Simulation summary

B2GP-PLYP-D3(BJ)//ωB97X-D3(BJ) run on the gas-phase dissociative electron attachment e⁻ + c-C4H2F6 → C4HF6⁻ (SMILES FC1(F)[CH]C(F)(F)C1(F)F) + H, parent molecule: 1,1,2,2,3,3-hexafluorocyclobutane (remark: not checked against measurements) finished: thermodynamic threshold energy at 0 K = 1.25 eV
CCSD(T)//ωB97X-D3(BJ) run on the gas-phase ion-pair formation e⁻ + PbI4 → PbI3⁺ (rearranged) + I⁻ + e⁻ (remark: not checked against measurements) finished: thermodynamic threshold energy at 0 K = 6.29 eV
ωB97M-V//ωB97X-D3(BJ) run on gas-phase EI fragmentation pathway AlF2Br + e⁻ → AlF2 + Br⁺ + 2e⁻ (remark: not checked against measurements) finished: thermodynamic threshold energy at 0 K = 15.98 eV
PBE0-D3(BJ)//ωB97X-D3(BJ) run on the gas-phase dissociative electron attachment e⁻ + Zn(NCO)2 → Zn(NCO) + NCO⁻ (remark: not checked against measurements) finished: thermodynamic threshold energy at 0 K = 0.91 eV
B2GP-PLYP-D3(BJ)//ωB97X-D3(BJ) run on ion-pair production in the gas phase (e + YCl3(PH3) → PH3⁺ + YCl3⁻ + e) (remark: not checked against measurements) finished: thermodynamic threshold energy at 0 K = 9.13 eV
CCSD(T)//ωB97X-D3(BJ) run on CHFCHCH2⁻ formation from gas-phase CH2FCH=CH2 by electron attachment with loss of a neutral hydrogen atom, parent molecule: 3-fluoropropene (remark: not checked against measurements) finished: thermodynamic threshold energy at 0 K = 3.08 eV
ωB97M-V//ωB97X-D3(BJ) run on the gas-phase dissociative electron attachment e⁻ + BiBr → Bi + Br⁻ (remark: not checked against measurements) finished: thermodynamic threshold energy at 0 K = -0.63 eV
PBE0-D3(BJ)//ωB97X-D3(BJ) run on gas-phase ion-pair formation e⁻ + Zr(OMe)4(CO) → Zr(OMe)4⁻ + CO⁺ + e⁻ (remark: not checked against measurements) finished: thermodynamic threshold energy at 0 K = 14.57 eV
CCSD(T)//ωB97X-D3(BJ) run on SiCl2Br + I⁻ channel of DEA to gaseous SiCl2BrI (remark: not checked against measurements) finished: thermodynamic threshold energy at 0 K = 0.07 eV
r2SCAN-D4//ωB97X-D3(BJ) run on gas-phase dissociative ionization e⁻ + RuCpH(CO) → RuCp(CO) + H⁺ + 2 e⁻ (remark: not checked against measurements) finished: thermodynamic threshold energy at 0 K = 16.59 eV
B2GP-PLYP-D3(BJ)//ωB97X-D3(BJ) run on the gas-phase ion-pair formation e⁻ + IrCp(CNMe) → IrCp⁺ + CNMe⁻ (as loosely held pieces) + e⁻, CNMe: methyl isocyanide (remark: not checked against measurements; a ground state's spin is unsure) finished: thermodynamic threshold energy at 0 K = 9.62 eV
B2GP-PLYP-D3(BJ)//ωB97X-D3(BJ) run on gas-phase dissociative ionization e⁻ + CoCp2 → CoCp⁺ + Cp + 2 e⁻ (remark: not checked against measurements; a ground state's spin is unsure) finished: thermodynamic threshold energy at 0 K = 10.72 eV
PBE0-D3(BJ)//ωB97X-D3(BJ) run on C2H5 + H⁻ channel of DEA to gaseous C2H6, parent molecule: ethane (remark: not checked against measurements) finished: thermodynamic threshold energy at 0 K = 3.54 eV
B2GP-PLYP-D3(BJ)//ωB97X-D3(BJ) run on gas-phase dissociative electron attachment e⁻ + TaCl4(OPh) → TaCl3(OPh) + Cl⁻ (remark: not checked against measurements) finished: thermodynamic threshold energy at 0 K = 0.52 eV
PBE0-D3(BJ)//ωB97X-D3(BJ) run on the gas-phase dissociative ionization e⁻ + Sc(vinyl)Cl2 → Sc(vinyl)Cl + Cl⁺ + 2 e⁻ (remark: not checked against measurements) finished: thermodynamic threshold energy at 0 K = 18.19 eV
r2SCAN-D4//ωB97X-D3(BJ) run on the gas-phase dissociative ionization e⁻ + C5Me5H → C9H13 (SMILES CC1=C(C)C(C)=C(C)[CH]1) + CH3⁺ + 2 e⁻, parent molecule: pentamethylcyclopentadiene finished: thermodynamic threshold energy at 0 K = 12.63 eV